Computed values

According to r2SCAN+rVV10, a (001)-oriented ZrPd$_{6}$Bi surface in P4/mmm has a γ$_{surf}$ of 1.4 J/m2.